Calculated properties

r²SCAN, averaged at 300 K, over all directions predicts that double perovskite Sr2AlTaO6 [Fm-3m] has an average hole effective mass of 1.80 mₑ.
r²SCAN+rVV10, without spin-orbit coupling, averaged at 300 K, over all directions predicts that Na3Pr2YO6 [#15] has an average hole effective mass of 9.82 mₑ.
r²SCAN+rVV10, averaged at 300 K predicts that GeSbO3(AsO4) [#2] has an average hole effective mass of 29.20 mₑ.
r²SCAN+rVV10, averaged at 300 K predicts that Sc2TeO6 [#150] has an average hole effective mass of 10.41 mₑ.
r²SCAN, without spin-orbit coupling, averaged at 300 K, over all directions gives EuB2O4 [#56] (remark: or more) an average hole effective mass of 50.00 mₑ.
r²SCAN+rVV10, averaged at 300 K gives Si5O(AsO4)6 [#148] an average hole effective mass of 5.11 mₑ.
r²SCAN, averaged at 300 K, over all directions predicts that Be2Si2C3 [#119] has an average hole effective mass of 0.53 mₑ.
r²SCAN, averaged at 300 K, over all directions gives wurtzite SiC an average hole effective mass of 1.20 mₑ. When SiC (4H, P63mc) is measured, the hole mass is 1 m_e (density-of-states).